According to HISS, a substitutional molybdenum impurity at the aluminum site (Mo(Al)) in α-aluminium oxide (space group R-3c) (total magnetic moment 1 μB for q = +2 and 2 μB for q = +1) has an offset ΔQ of the potential energy curve minima for charge states +2 and +1 of 1.20 amu^½ Å and a maximum ionic displacement between the +2 and +1 charge states of 0.13 Å.
At the B3LYP-D4/C-PCM level, the second activated complex formed as Cl⁻ breaks the In–O bond of In(OH)₂(H₂O)-OIn(OH)₂(H₂O) (a cluster mimicking In₂O₃) in aqueous solution (3 further explicit waters, etchant at 1 mol/L, a path on which the metal first binds the new group; at this point: In-O breaks) shows an indium–oxygen separation along the bond to the leaving group of 2.939 Å and a magnitude of the imaginary frequency ν‡ of 111 cm⁻¹.